DFT-PBEsol run on GaAsO4 (C222_1), (110) slab, 5.0 Å thick film finished: theoretical minimum direct band gap = 3.594 eV
DFT-PBEsol run on MgGaNO (Pca2_1), (100) slab, 8.4 Å thick film finished: theoretical minimum direct band gap = 1.774 eV
HSE12+SOC run on Fr5HF4 (I4/m), (110) slab, 13.7 Å thick film finished: theoretical minimum direct band gap = 3.837 eV
rev-vdW-DF2 run on ZrS2IBr (P-1), sheet, 2 layers finished: theoretical minimum direct band gap = 1.414 eV
DFT-HSE06 run on Tl4InI5 (thallium indium iodide) (Immm) finished: theoretical minimum direct band gap = 2.454 eV
DFT-HSE06 run on Sr2ZnPBi (P2_1/m), (010) slab, 4.5 Å thick film finished: theoretical minimum direct band gap = 1.662 eV
DFT-HSE06 run on Cd5ZnTe6 (cadmium zinc telluride) (P31m), (10-10) slab, 6.8 Å thick film finished: theoretical minimum direct band gap = 2.565 eV
DFT-HSE06 run on CsH (P63/mmc) finished: theoretical minimum direct band gap = 3.090 eV; vs experiment: CsH (Fm-3m): band gap 4.4 eV (at zero pressure)